Computed values

Calculations on Ga5Rh2Sc5 (space group Immm) with r2SCAN meta-GGA yield a lightness (L*) of 76, a CIE 1976 a* coordinate of 0.00, a CIELAB yellow-blue coordinate b* of 0.00 and a metric chroma C*ab of 0.00.